DFT results

Task: estimate the PBE result for HfTi3N4 in P4/mmm (+1.5% biaxial strain in the (100) plane).
Answer: c 8.787 Å, mass density 7.511 g/cm3, ⟨d_NN⟩ 2.125 Å, minimum distance from Ti to its nearest neighbors 2.057 Å, distance from Ti to its farthest first-shell neighbor 2.337 Å and ε_zz (z normal to the (100) plane) -0.890 %

Q: What does r2SCAN give for a 2D slab of FeS?
A: The minimum optical phonon frequency ω_min at the Γ point (imaginary modes negative) is 254.9 cm⁻¹.

Task: estimate the PET-OMat-S (machine-learned potential) result for Ga5AlSb6 in R3, rhombohedral.
Answer: G_VRH 27.49 GPa, isotropic Young's modulus in the Voigt–Reuss–Hill (VRH) scheme 68.35 GPa, elastic stiffness constant C11 83.90 GPa, elastic stiffness constant C12 29.36 GPa, elastic stiffness constant C13 19.56 GPa and elastic stiffness constant C33 94.01 GPa

Q: What does PBE give for ZrHfGe2 in Pmmn (on the lattice of ZrTiGe2)?
A: The ⟨d_NN⟩ is 2.691 Å and the ⟨d⟩ from the Hf site to its 10 NNs is 2.916 Å.